Simulation summary

## CuInO2 (P3m1)
GGA-PBEsol results
D_calc: 6.411 g/cc
⟨dNN⟩: 2.060 Å
lattice parameter a: 3.430 Å
unit-cell parameter c: 5.349 Å
In-site bond length averaged over the 4 nearest neighbours: 2.122 Å

## K2MoO6Ti (Amm2)
GGA-PBEsol results
D_calc: 4.228 g/cc
⟨dNN⟩: 1.968 Å
lattice parameter a: 7.748 Å
unit cell dimension b: 5.657 Å
unit-cell parameter c: 5.699 Å
Mo-site bond length averaged over the 4 nearest neighbours: 1.816 Å

## Cd3Cu2MgO6 (P3m1)
GGA-PBEsol results
D_calc: 6.016 g/cc
⟨dNN⟩: 2.050 Å
lattice parameter a: 3.542 Å
unit-cell parameter c: 14.85 Å
Cu-site bond length averaged over the 4 nearest neighbours: 2.023 Å

## CHfN3Ti3 (Amm2)
GGA-PBEsol results
D_calc: 7.792 g/cc
⟨dNN⟩: 2.132 Å
lattice parameter a: 3.047 Å
unit cell dimension b: 6.092 Å
unit-cell parameter c: 8.636 Å
Ti-site bond length averaged over the 6 nearest neighbours: 2.145 Å

## Al8P7Sb (Cm)
GGA-PBE results
D_calc: 2.631 g/cc
⟨dNN⟩: 2.395 Å
lattice parameter a: 25.93 Å
unit cell dimension b: 3.955 Å
unit-cell parameter c: 6.848 Å
conventional unit-cell parameter β: 95.01 °

## CdPbS2 (P4/mmm)
GGA-PBEsol results
D_calc: 7.688 g/cc
⟨dNN⟩: 2.997 Å
lattice parameter a: 4.891 Å
unit-cell parameter c: 3.464 Å
Pb-site bond length averaged over the 4 nearest neighbours: 2.997 Å

## CdGaInO4 (R3m)
GGA-PBEsol results
D_calc: 6.736 g/cc
⟨dNN⟩: 2.037 Å
lattice parameter a: 3.375 Å
unit-cell parameter c: 27.07 Å
Cd-site bond length averaged over the 4 nearest neighbours: 2.155 Å

## Al3As4Ga (Cc)
GGA-PBEsol results
D_calc: 4.087 g/cc
⟨dNN⟩: 2.457 Å
lattice parameter a: 13.91 Å
unit cell dimension b: 8.029 Å
unit-cell parameter c: 6.953 Å
conventional unit-cell parameter β: 109.5 °

## CrN2Ti (P3m1)
GGA-PBE results
D_calc: 4.617 g/cc
⟨dNN⟩: 1.948 Å
lattice parameter a: 3.215 Å
unit-cell parameter c: 5.137 Å
Cr-site bond length averaged over the 4 nearest neighbours: 1.935 Å

## cubic BaO3Sn (Pm-3m)
GGA-PBE results
D_calc: 6.870 g/cc
⟨dNN⟩: 2.268 Å
lattice parameter a: 4.189 Å
Ba-site bond length averaged over the 5 nearest neighbours: 2.962 Å
experiment: density = 7.24 g/cm³ (cubic, 298 K), a = 4.117 Å (cubic)

## Bi2GeSeTe3 (Imm2)
GGA-PBE results
D_calc: 6.560 g/cc
⟨dNN⟩: 2.842 Å
lattice parameter a: 6.064 Å
unit cell dimension b: 6.225 Å
unit-cell parameter c: 12.77 Å
average Bi-site bond length (first coordination sphere): 3.084 Å

## Heusler CuRh2Sn, (001) in-plane biaxial strain of +3.6%
GGA-PBE results
D_calc: 10.43 g/cc
⟨dNN⟩: 2.721 Å
shortest center-to-vertex distance in the Rh coordination polyhedron: 2.721 Å
maximum distance from Rh to its first-shell neighbors: 2.721 Å
perpendicular strain ε⊥ along the (001) normal: -4.204 %

## Bi2GeS7Sb2 (P-3m1)
rev-vdW-DF2 results
D_calc: 5.450 g/cc
⟨dNN⟩: 2.733 Å
lattice parameter a: 3.951 Å
unit-cell parameter c: 21.61 Å
average S-site bond length (first coordination sphere): 2.809 Å

## Sn2Ge5Pb (P3m1)
GGA-PBEsol results
D_calc: 6.042 g/cc
⟨dNN⟩: 2.538 Å
lattice parameter a: 4.268 Å
unit-cell parameter c: 14.07 Å
Pb-site bond length averaged over the 4 nearest neighbours: 2.728 Å

## GeIr3PdSi3 (Pm)
GGA-PBEsol results
D_calc: 11.97 g/cc
⟨dNN⟩: 2.412 Å
lattice parameter a: 5.503 Å
unit cell dimension b: 3.419 Å
unit-cell parameter c: 6.191 Å
conventional unit-cell parameter β: 90.21 °

## Al5CoRh4 (P4/m)
GGA-PBEsol results
D_calc: 7.869 g/cc
⟨dNN⟩: 2.523 Å
lattice parameter a: 6.579 Å
unit-cell parameter c: 2.952 Å
Co-site bond length averaged over the 8 nearest neighbours: 2.493 Å

## Ga4P3Bi (Amm2)
GGA-PBE results
D_calc: 5.093 g/cc
⟨dNN⟩: 2.433 Å
lattice parameter a: 4.038 Å
unit cell dimension b: 8.140 Å
unit-cell parameter c: 11.52 Å
Bi-site bond length averaged over the 4 nearest neighbours: 2.642 Å

## GeO6SiSn (P2)
r²SCAN results
D_calc: 3.375 g/cc
⟨dNN⟩: 1.686 Å
lattice parameter a: 5.344 Å
unit cell dimension b: 5.994 Å
unit-cell parameter c: 5.495 Å
conventional unit-cell parameter β: 118.2 °

## AuInSe2 (P3m1)
GGA-PBEsol results
D_calc: 7.086 g/cc
⟨dNN⟩: 2.577 Å
lattice parameter a: 4.296 Å
unit-cell parameter c: 6.887 Å
Se-site bond length averaged over the 4 nearest neighbours: 2.639 Å

## Al3C5Nb3 (P6_3/mmc)
GGA-PBEsol results
D_calc: 5.732 g/cc
⟨dNN⟩: 2.083 Å
lattice parameter a: 3.245 Å
unit-cell parameter c: 26.67 Å
Nb-site bond length averaged over the 6 nearest neighbours: 2.288 Å

## Ir2NiPtSi4 (Pm)
GGA-PBE results
D_calc: 10.89 g/cc
⟨dNN⟩: 2.397 Å
lattice parameter a: 5.368 Å
unit cell dimension b: 3.525 Å
unit-cell parameter c: 6.047 Å
conventional unit-cell parameter β: 90.43 °

## AuNiO2 (P-4m2)
GGA-PBEsol results
D_calc: 10.12 g/cc
⟨dNN⟩: 1.981 Å
lattice parameter a: 2.920 Å
unit-cell parameter c: 11.07 Å
Au-site bond length averaged over the 4 nearest neighbours: 2.148 Å

## TaO2 (I41/a)
GGA-PBE results
D_calc: 9.922 g/cc
⟨dNN⟩: 1.982 Å
lattice parameter a: 9.736 Å
unit-cell parameter c: 6.015 Å
Ta-site bond length averaged over the 6 nearest neighbours: 2.070 Å
experiment: TaO2 (phase not stated): density = 10 g/cm³ (tetragonal)

## Al4N5Y (R-3m)
GGA-PBE results
D_calc: 4.587 g/cc
⟨dNN⟩: 2.105 Å
lattice parameter a: 3.012 Å
unit-cell parameter c: 36.90 Å
Al-site bond length averaged over the 6 nearest neighbours: 2.089 Å